InP (space group P4₂/mnm) by r²SCAN+D3(BJ) -> E_f -0.29 eV per atom [experiment: InP (F-43m): formation enthalpy = -88.7 kJ/mol (298 K)]
Zr₃GeN (space group Cmcm) by r²SCAN+D3(BJ)-ATM -> density of electronic states g(E) within roughly 0.4 eV on either side of the Fermi level 0.425 states/eV per atom
B₃N₂As (space group R32), oxygen atom occupying a nitrogen lattice site (O_N) (site 2 of 2), 25% O-doped by DFT (LDA) -> calculated largest energy gap near the Fermi level 1.091 eV, calculated HOMO-LUMO gap 0.000 eV
ZnC (space group P3̄m1), neutral carbon vacancy (V_C), cell size N_atoms = 36 by DFT (LDA) (remark: doubtful) -> density of electronic states g(E) within roughly 0.4 eV on either side of the Fermi level 0.212 states/eV per atom
Mo3ReS4Se4 (space group P3m1), Te substituting for Se (site 3 of 4), 1 in 12 by rVV10 -> ΔE_sub 0.78 eV
CrAlSe3 (space group Cmc21) by r²SCAN+rVV10 -> E_f -0.91 eV per atom
GaAlNAs (space group P222₁), (110) facet, d_slab = 7.1 Å by DFT-r2SCAN -> ionization potential (IP) 5.12 eV
Rh₄Ni (space group I4/mmm), neutral interstitial carbon atom (Cᵢ), cell size N_atoms = 25 by HSE03 -> density of electronic states g(E) within roughly 0.4 eV on either side of the Fermi level 0.990 states/eV per atom
MgMnRh₂ (space group P4/mmm), neutral manganese vacancy (V_Mn), 32-atom cell, chemical potentials of the pure elements by DFT-PBEsol -> energy of formation 2.42 eV
AgCrTe₂ (space group R3̄m), (112̄0) facet, d_slab = 3.9 Å by r²SCAN+SOC -> calculated Eg 0.00 eV
URuSn (space group P31m), aluminum atom occupying a tin lattice site (Al_Sn), substituted fraction x = 1/9 by MACE-MPA-0 (machine-learned potential) -> ΔE_sub -0.24 eV
In₂Ga₂BAs₅ (space group I4̄m2) by DFT-HSE06 (remark: doubtful: it includes the strain energy of another functional's geometry) -> E_f -0.17 eV per atom
Bi₄Se₃O₄ (space group Amm2) by SevenNet-l3i5 (machine-learned potential) -> B0 75 GPa
Sb₂Te₃ (space group Fdd2), tin atom occupying an antimony lattice site (Sn_Sb), substituted fraction x = 1/12 by DFT-r2SCAN (remark: doubtful: the cells may differ in a second way, such as a distortion that only some of them made, so their differences needn't come from the stated change) -> unit-cell parameter a 13.32 Å, cell parameter along the b axis 13.95 Å, lattice parameter c 7.666 Å, average bond length at the dopant site (6 nearest neighbors) 3.126 Å, relative variation of the volume per atom -0.389 %
Fe₄CoSi, (101) thin film, roughly 11 angstroms thick, using the ordered phase's crystallographic axes by DFT-PBEsol -> WF 4.21 eV
ZnTe (space group F4̄3m), tin atom occupying a zinc lattice site (Sn_Zn), substituted fraction x = 1/16 by DFT-PBEsol (remark: doubtful) -> ΔE_sub 1.58 eV
cubic SrTiO3 (space group Pm-3m), As substituting for O, 1 in 24 by DFT-PBEsol (remark: doubtful: the cell's symmetry or starting geometry may have kept it from a lower structure) -> ΔE_sub 9.23 eV
Si₇C₄Ge₃ (space group P1), neutral interstitial lithium atom (Liᵢ), cell size N_atoms = 28 by DFT-PBEsol -> density of electronic states g(E) within roughly 0.4 eV on either side of the Fermi level 0.179 states/eV per atom
HfSSe (space group C2/m) by DFT (LDA) -> calculated Eg 0.57 eV
MnNiZn6 (space group P4/mmm) by DFT (LDA) -> net spin moment 0.34 μ_B/atom
SiSe₂ (space group Ibam), tin atom occupying a silicon lattice site (Sn_Si), 10% Sn-doped by TASK -> calculated largest energy gap near the Fermi level 2.498 eV, calculated HOMO-LUMO gap 2.498 eV [experiment: undoped SiSe2 (phase not stated): band gap = 2.4 eV]
Co₃Ni (space group R3̄m), (112̄0) facet, d_slab = 3.7 Å by DFT-r2SCAN -> average nearest-neighbor distance ⟨dNN⟩ 2.281 Å, vertical distance between the film's topmost and bottommost nuclei 2.276 Å, shortest interatomic distance 2.202 Å
MoCo₂Pt (space group I4̄m2), (100) facet, d_slab = 5.5 Å by DFT-HSE06 -> density of electronic states g(E) within roughly 0.2 eV on either side of the Fermi level 0.322 states/eV per atom, DOS spin polarization near EF -9.13 %, largest on-site spin moment 2.281 Bohr magnetons
Ag₃Al (space group C2/c), (001) facet, d_slab = 9.4 Å by DFT-HSE06 (remark: doubtful: it includes the strain energy of another functional's geometry) -> surface energy per unit area 0.81 J m-2
Ti2Ni3Cu (space group P-3m1) by optB86b-vdW (remark: doubtful: it includes the strain energy of another functional's geometry) -> E_f -0.35 eV per atom
Ag2ClBr (space group Fmm2), (010) surface, 5.9 Å film by WC -> conduction band minimum below the vacuum level 3.97 eV
TaNb₄V₂N₇ (space group P6̄m2) by vdW-DF3-opt1 -> E_f -1.39 eV per atom
LuPo (space group Fm3̄m), zirconium atom occupying a lutetium lattice site (Zr_Lu), substituted fraction x = 1/16 by PET-MAD-S 1.6 (machine-learned potential) -> ΔE_sub 0.96 eV
TlMnAlF6 (space group P312), neutral Al interstitial, 27-atom cell by PBE0-1/3 -> calculated HOMO-LUMO gap 2.776 eV, total spin magnetic moment of the cell 14 Bohr magnetons, largest on-site spin moment 4.475 Bohr magnetons
NbIr₈ (space group I4/mmm), (110) facet, d_slab = 11.6 Å by TM -> WF 5.25 eV
ZrTa3Nb4 (space group P4/mmm), neutral Ta vacancy (site 2 of 3), 32-atom cell by rev-vdW-DF2 -> density of electronic states g(E) within roughly 0.4 eV on either side of the Fermi level 1.282 states/eV per atom
AuAg₄ (space group I4/m) by EAM (force field) -> V/N 16.9 Å^3/atom